Calculated properties

r2SCAN predicts that Sr2Si3O8 in C2/m has an average distance from the Si site to its 6 nearest neighbors of 1.822 Å.

HSE06+D3 gives SnSiSSe₃ in P2₁/m an average distance from the Si site to its 6 nearest neighbors of 2.447 Å.

r2SCAN gives Si₃Se₄ in C2/m an average distance from the Si site to its 6 nearest neighbors of 2.632 Å.

r2SCAN gives lanthanum disilicate in P2₁ an average distance from the Si site to its 6 nearest neighbors of 1.912 Å.

HSE06 predicts that Zn₄SiGeO₈ in C2/m has an average distance from the Si site to its 6 nearest neighbors of 1.830 Å.

PBEsol predicts that Si₅S₆ in C2/m has an average distance from the Si site to its 6 nearest neighbors of 2.482 Å.

r2SCAN gives ordered Si₀.₅Ge₀.₅O₂ in P2₁/c an average distance from the Si site to its 6 nearest neighbors of 1.793 Å.

r2SCAN predicts that La₂Pd₄Pt₂Si in C2/m has an average distance from the Si site to its 6 nearest neighbors of 2.472 Å.